Calculated properties

HSE06 on r²SCAN geometries predicts that an H atom (neighbours Ga at 1.68 Å (which has 4 O), Zn at 1.83 Å (3 O); nearest O at 2.55 and 2.59 Å) at interstitial H (charge -1; as H on metal; nearest metals Ga at 1.7 Å, Zn at 1.8 Å, Ga at 3.1 Å, In at 3.4 Å and In at 3.5 Å) in low-density amorphous InGaZnO$_4$ (4.75 g/cm³) (remark: such values missed their lab check, which had only other elements; a learned potential made the glass; usually not the lowest form at this charge) has a ²H quadrupole coupling C_Q (eQV_zz/h) of 0.063 MHz and an electric-field-gradient (EFG) asymmetry η of 0.28.